Calculated properties

Crystal; Space group; System; Method; CBM effective mass [m_0]
Sr3Bi2O8; R-3m, No. 166; same cell size and shape as Sr3V2O8; PBE; 0.23